Computed values

Formula	System	Theory	Remark	Result
isolated slab of 7 cation layers cleaved from bulk α-Al$_{2}$O$_{3}$ (corundum, R$\bar{3}$c) along the (0001) plane	clean 2×2 slab cell, 1 La replacing Al per 78 Å² cell, dopants in the surface cation layer, indices w.r.t. the 4.8 × 4.8 × 13.0 Å cell	r²SCAN+rVV10	not checked against measurements	mean change on doping in the bond vectors of cation layer 7 (counted from the face near the dopants) 0.00 Å
freestanding AlN thin film with (0001) orientation and 7 cation layers derived from the wurtzite structure (P63mc)	p(2×2), +P face capped with 3 OH⁻ and −P face with 3 H⁺, 1 Y on Al sites per 33 Å², dopants in the central layers	r²SCAN+rVV10	not checked against measurements	mean change on doping in the bond vectors of cation layer 7 (counted from the polarization's positive face) 0.01 Å